First-principles data

At the HSE12 level, Mn5ZnGa2 in I4/mmm shows a density of states within about 0.2 eV of the Fermi energy of 0.398 states/eV per atom, a spin polarization near the Fermi level of -38.60 % and a largest atomic spin magnetic moment of 3.867 Bohr magnetons.
According to EV93, the (010) surface of Cu4ZnAl in C2/m (3.5 Å slab) (remark: doubtful) has a density of states within about 0.2 eV of the Fermi energy of 0.519 states/eV per atom.
At the LDA level, the (010) surface of Sc2CoSi2 in C2/m (5.9 Å slab) shows a density of states within about 0.2 eV of the Fermi energy of 0.978 states/eV per atom.
At the r2SCAN level, the (100) surface of ScPtCu in I4mm (8.4 Å slab) shows a density of states within about 0.2 eV of the Fermi energy of 0.420 states/eV per atom.
At the r²SCAN+SOC level, the (100) surface of CaAu2Al in Pnma (3.7 Å slab) (remark: doubtful) shows a density of states within about 0.2 eV of the Fermi energy of 0.569 states/eV per atom.
According to r2SCAN, HfAuCuIn in F-43m has a density of states within about 0.2 eV of the Fermi energy of 0.312 states/eV per atom and an avg. Fermi velocity vF of 7.636 10⁵ m/s.
At the r2SCAN level, ZrCu2Ga in P63/mmc shows a density of states within about 0.2 eV of the Fermi energy of 0.419 states/eV per atom.
At the optB86b-vdW level, the (110) surface of ordered W0.5Mo0.5Si in P4mm (8.9 Å slab) shows a density of states within about 0.2 eV of the Fermi energy of 0.486 states/eV per atom.
According to r2SCAN, SrLaAuGe in F-43m has a density of states within about 0.2 eV of the Fermi energy of 0.097 states/eV per atom.
According to HSE06, a (110) thin film of AgCu3 (approximately 8 Å thick, {100} in cubic notation) (remark: doubtful) has a density of states within about 0.2 eV of the Fermi energy of 0.288 states/eV per atom.
At the r2SCAN level, the (0001) surface of Rh7Co2 in P-31m (12.8 Å slab) (remark: not the ground state) shows a density of states within about 0.2 eV of the Fermi energy of 1.119 states/eV per atom, a spin polarization near the Fermi level of -4.49 % and a largest atomic spin magnetic moment of 2.309 Bohr magnetons.
According to LDA, the (110) surface of Ca3Zn2Ga in P4/mmm (10.2 Å film) (remark: doubtful) has a density of states within about 0.2 eV of the Fermi energy of 0.576 states/eV per atom.
At the BEEF-vdW level, a (001) film of Ta4NbC5 (about 9 Å thick, with Ti for the outermost Ta) shows a density of states within about 0.2 eV of the Fermi energy of 0.207 states/eV per atom.
According to LDA, a (001) thin film of Y6Ru5Ag (~7 Å thick ({110} of the parent cubic lattice), outermost Ru replaced by Rh) (remark: doubtful) has a density of states within about 0.2 eV of the Fermi energy of 0.640 states/eV per atom.
According to HSEsol, Hf2CoSn in P21/m has a density of states within about 0.2 eV of the Fermi energy of 0.523 states/eV per atom.
According to HISS, the (100) surface of La2Y2Ge2O in I4/mmm (9.1 Å film) has a density of states within about 0.2 eV of the Fermi energy of 0.693 states/eV per atom.
According to HSE06, the (110) surface of MnFe3PtNi3 in P4mm (9.2 Å slab) has a density of states within about 0.2 eV of the Fermi energy of 0.252 states/eV per atom, a spin polarization near the Fermi level of -13.47 % and a largest atomic spin magnetic moment of 4.334 Bohr magnetons.
At the r2SCAN level, NiB in Pnma shows a density of states within about 0.2 eV of the Fermi energy of 0.370 states/eV per atom.
At the HSE06 level, the (110) surface of LaSc2Al3 in P4/mmm (12.2 Å film) shows a density of states within about 0.2 eV of the Fermi energy of 0.345 states/eV per atom.
According to r²SCAN+rVV10, the (110) surface of Co2ZnSi in Fm-3m (7.9 Å film) has a density of states within about 0.2 eV of the Fermi energy of 0.681 states/eV per atom.
At the MS-PBEl level, the (110) surface of Hf3Cu in P4/mmm (4.4 Å slab) shows a density of states within about 0.2 eV of the Fermi energy of 1.025 states/eV per atom.
At the HSEsol level, a (010) thin film of FeCo2B (thickness ~10 Å, Pd replacing the outermost Co atoms) shows a density of states within about 0.2 eV of the Fermi energy of 0.156 states/eV per atom, a spin polarization near the Fermi level of 45.13 % and a largest atomic spin magnetic moment of 3.159 Bohr magnetons.
At the HSEsol level, the (110) surface of V2Pt3 in I4/mmm (3.8 Å slab) (remark: doubtful) shows a density of states within about 0.2 eV of the Fermi energy of 0.931 states/eV per atom.
At the HSE06 level, the (110) surface of Mg3Y2 in P4/mmm (5.3 Å slab) shows a density of states within about 0.2 eV of the Fermi energy of 0.674 states/eV per atom.